DFT results

- hexagonal La2O3 [P-3m1], germanium-for-lanthanum substitution, charge 0, spin 1/2, about C3v symmetry, nucleus: La with 7 O at 2.39 to 2.74 Å, 5.78 Å from the atom with the most spin, mean of 3 alike: PBEsol on HSE06 geometries (remark: this charge is never the stable one; the isotropic part lacks core polarization) ¹³⁹La isotropic hyperfine coupling constant 9.27 MHz, lanthanum-139 axial hyperfine parameter b (with A∥ = a + 2b) 0.50 MHz